First-principles data

We ran PET-MAD-S 1.6 (machine-learned potential) on orthorhombic Ti2CSi [No. 59] and found that its cell volume per atom is 13 Å³ per atom.